Fe3Pt4Ag in P4/mmm was studied in r2SCAN, where its Im ε_inter at ħω = 0.5 eV equals 45, its Im ε_inter at ħω = 0.75 eV equals 28, its Im ε_inter at ħω = 1 eV equals 26, its Im ε_inter at ħω = 1.25 eV equals 24, its Im ε_inter at ħω = 1.5 eV equals 27 and its Im ε_inter at ħω = 2 eV equals 26.

orthorhombic CrIr2Al8 in Immm, orthorhombic was studied in r2SCAN, where its net magnetization equals 0.00 Bohr magnetons per atom.

Within r2SCAN, hexagonal ZrOsP in P-62m, hexagonal is found to have a real part of the dielectric function at 633 nm of 13 and an imaginary dielectric function ε_2(633 nm) of 20.

triclinic Fe7Ni5P4 in P1, triclinic was studied in r2SCAN, where its shortest Ni–P distance equals 2.18 Å and its shortest Fe–P distance equals 2.29 Å.

Within r2SCAN, tetragonal Sr5Co2N4 in P4/ncc, tetragonal is found to have an EFG tensor eigenvalue V_zz for Co of -3.63 ×10²¹ V/m², an EFG asymmetry parameter η at the Co site of 0.89, an absolute value of the nuclear quadrupole coupling constant of cobalt of 36.8 MHz, a highest NQR transition frequency for Co of 7.22 MHz, an EFG tensor eigenvalue V_zz for N of 2.07 ×10²¹ V/m² and an EFG asymmetry parameter η at the N site of 0.55.

trigonal BiTiTaO6 in P-31c, trigonal was studied in r2SCAN, where its mean Bader basin volume V_Bader of Bi equals 17.7 Å^3, its mean Bader basin volume V_Bader of Ti equals 6.8 Å^3, its mean Bader basin volume V_Bader of Ta equals 9.0 Å^3 and its mean Bader basin volume V_Bader of O equals 13.9 Å^3.

orthorhombic Tb3WB7 in Cmcm, orthorhombic was studied in r2SCAN, where its Im ε_inter at ħω = 3 eV equals 11 and its Im ε_inter at ħω = 5 eV equals 9.5.

ScHfGa6 in P4/mmm was studied in r2SCAN, where its bandwidth of hyperbolic dispersion equals 0.00 eV and its average imaginary part of the interband relative permittivity (800–2500 nm) equals 39.

Within r²SCAN+U+rVV10, monoclinic CsTlCuCl6 in C2, monoclinic is found to have an average Bader charge of Cs of 0.90 e, an average Bader charge of Tl of 1.40 e, an average Bader charge of Cu of 1.03 e and an average Bader charge of Cl of -0.56 e.

Within r²SCAN shifted to the HSE06 gap + spin-orbit coupling, hexagonal Bi2Cu2Al2S3Cl8 in P6_3/m, hexagonal is found to have a zero-frequency electronic refractive index of 2.27, a high-frequency relative permittivity of 5.17, a refractive index n (λ = 589 nm) of 2.47, a static electronic birefringence of 0.261, an optical anisotropy Δn (589 nm) of 0.377 and a photon energy hν at the 1 per micron onset of direct absorption of 1.66 eV.

Within r²SCAN+rVV10, hexagonal Ba2NiCuSb2 in P-6m2, hexagonal is found to have a CIELAB lightness of 67, a color coordinate a* of -2, a b* (CIELAB color) of 14 and a CIELAB chroma of 15.

monoclinic RbCaZnI5 in C2/c, monoclinic was studied in r²SCAN+rVV10, where its absolute value of the nuclear quadrupole coupling constant of calcium equals 2.35 MHz, its highest NQR transition frequency for Ca equals 0.499 MHz, its EFG tensor eigenvalue V_zz for Zn equals -1.06 ×10²¹ V/m², its EFG asymmetry parameter η at the Zn site equals 0.11, its absolute value of the nuclear quadrupole coupling constant of zinc equals 3.13 MHz and its highest NQR transition frequency for Zn equals 0.935 MHz.

Within r2SCAN, Rb2Se2O7 in C2/c is found to have a band gap E_g neglecting spin-orbit coupling (r2SCAN) of 4.07 eV.

orthorhombic Y6AuZn2 in Immm, orthorhombic was studied in r2SCAN, where its Im ε_inter at ħω = 3 eV equals 6.8 and its Im ε_inter at ħω = 5 eV equals 5.0.

Within r2SCAN, orthorhombic ordered Ta0.5Nb0.5Pd2 in Pmmm, orthorhombic is found to have an electronic DOS at the Fermi energy of 0.58 per eV per atom.

Within r2SCAN, hexagonal Lu2CoAl3 in P6_3/mmc, hexagonal is found to have a V/N of 17.7 Å³/atom.

Within r2SCAN, monoclinic La5Re2O12 in C2/m, monoclinic is found to have an energy above the ground-state hull of 41 meV per atom, an atomisation energy per atom of 6.71 eV per atom, a mass density of 7.25 g/cm³ and a heat of formation with spin-orbit effects included of -3.084 eV per atom.

Within r2SCAN, CaTa2Al4 in I4/mmm is found to have a Ca 3d partial density of states at the Fermi level per eV per Ca atom of 0.41, a Ta 5d partial density of states at the Fermi level per eV per Ta atom of 1.08 and an Al 3p partial density of states at the Fermi level per eV per Al atom of 0.23.

Within r2SCAN, Ba2(CN2)F2 in P-3m1 is found to have an electron mass m* in the basal (ab) plane of 0.59 m_e and an effective electron mass in the c direction of 0.74 m_e.

Within r2SCAN, orthorhombic Ti3Pt2Si3 in Cmcm, orthorhombic is found to have a free-carrier plasma energy without interband screening of 2.80 eV, a lowest principal unscreened plasma frequency of 2.54 eV, a first (lowest) plasmon energy of 18.84 eV, a solar-weighted absorptance of an optically thick sample of 46 %, a visible light transmission (VLT) through a 10 nm film of 25 % and a bandwidth of hyperbolic dispersion of 0.00 eV.

Within r2SCAN, orthorhombic CaLaAu2 in Amm2, orthorhombic is found to have an absorption cross section per particle volume (C_abs/V) for a small sphere immersed in water, 400 to 700 nm of 34 μm²/μm³ and an absorption cross section per particle volume (C_abs/V) for a small sphere immersed in water, 700 to 1350 nm of 5.7 μm²/μm³.

Within r2SCAN, tetragonal ZrTiPdAu in P4mm, tetragonal is found to have an EFG tensor eigenvalue V_zz for Zr of 1.88 ×10²¹ V/m², an EFG asymmetry parameter η at the Zr site of 0.00, an absolute value of the nuclear quadrupole coupling constant of zirconium of 7.98 MHz, a highest NQR transition frequency for Zr of 2.39 MHz, an EFG tensor eigenvalue V_zz for Ti of 1.52 ×10²¹ V/m² and an EFG asymmetry parameter η at the Ti site of 0.00.

Within r²SCAN+rVV10, Li2ZrCl6 in R-3 is found to have a CBM effective mass of 5.10 m_e.

Within r²SCAN+rVV10, monoclinic Cs3LiTh2Se6 in C2/m, monoclinic is found to have an absolute value of the nuclear quadrupole coupling constant of thorium of 711 MHz and a highest NQR transition frequency for Th of 213 MHz.

La2Au3Zn4Ge in P-4m2 was studied in r2SCAN, where its worst-axis ρ_0λ equals 39.7 ×10⁻¹⁶ Ω m².

stannite AZTS was studied in HSE06, where its calculated energy band gap equals 1.35 eV.

Within r2SCAN, orthorhombic YHfRh in Pnma, orthorhombic is found to have an EFG tensor eigenvalue V_zz for Rh of 12.9 ×10²¹ V/m² and an EFG asymmetry parameter η at the Rh site of 0.53.

monoclinic Na2Ag2HfSe4 in C2/m, monoclinic was studied in r2SCAN, where its average Bader charge of Na equals 0.87 e, its average Bader charge of Ag equals 0.21 e, its average Bader charge of Hf equals 2.13 e and its average Bader charge of Se equals -1.07 e.

NaMo2O2(PO4)(P2O7) in P21/c was studied in r²SCAN+U, where its valence band effective density of states N_v at 300 K equals 1.5e+20 cm^-3, its E(VB) − E(VB−1) in the spin channel of the valence-band maximum equals 0.00 eV and its energy offset to the valence-band maximum of the other spin channel equals 0.22 eV.

Within r²SCAN+rVV10, orthorhombic Ca5Al2Sb6 in Pbam, orthorhombic is found to have an average Bader charge of Ca of 1.41 e, an average Bader charge of Al of 1.60 e and an average Bader charge of Sb of -1.71 e.

tetragonal FrAuBr3 in I4/mmm, tetragonal was studied in r2SCAN, where its band gap E_g neglecting spin-orbit coupling (r2SCAN) equals 0.51 eV.

Within r2SCAN, rhombohedral ZrTa3Fe8 in R3m, rhombohedral is found to have a worst-axis ρ_0λ of 17.5 ×10⁻¹⁶ Ω m² and a charge-current spin polarization P_j of -10 %.